Calculated properties

| compound | space group | case | theory | remark | result |
|---|---|---|---|---|---|
| quartz (silica) | P3₂21 | complex of Sn incorporated on the Si sublattice and Ge incorporated on the Si sublattice, charge -1, spin 1/2, about C1 symmetry, nucleus: Si with 4 O at 1.58 to 1.63 Å, 3.34 Å from the atom with the most spin | HSE06 | a lower, rearranged state exists | net spin on the atom (in its Voronoi cell) 0.003 electrons; net s spin on the atom (in its PAW sphere) 0.001 electrons; net p spin on the atom (in its PAW sphere) 0.002 electrons |
| 4H-silicon carbide | P6₃mc | complex of Sc incorporated on the Si sublattice and O incorporated on the C sublattice, in its lowest form at each charge | HSE06 | not checked against measurements | transition level above valence band (+1/0) 2.49 eV; pressure coefficient of the transition level's height above the valence band (+1/0) 22 meV/GPa; pressure coefficient of the transition level's depth below the conduction band (+1/0) -20 meV/GPa |
| Ga-Zn-O in the amorphous phase (Ga:Zn at. ratio 5:1) | - | O atom (bonded to 2 Ga and 1 Zn; 2.84 Å from the defect) at an O vacancy holding two H (charge 0; as two H on metals; the missing O was bonded to 3 Ga; nearest metals Ga at 1.8 Å, Ga at 2.1 Å, Ga at 2.2 Å, Ga at 3.1 Å and Zn at 3.4 Å) | HSE06 on r²SCAN geometries | such values missed their lab check; a learned potential made the glass | quadrupole coupling C_Q of ¹⁷O 4.69 MHz |
| zinc-blende gallium arsenide | - | Ca incorporated on the Ga sublattice, charge -1, atom: As with 3 Ga at 2.40 Å and 1 Ca at 2.73 Å, 2.7 Å from the defect | PBEsol ΔSCF on r²SCAN geometries | such values missed their lab check; one k-point can split like atoms by about 0.3 eV | core-level As 3d binding-energy shift (relative to the perfect crystal) -0.80 eV |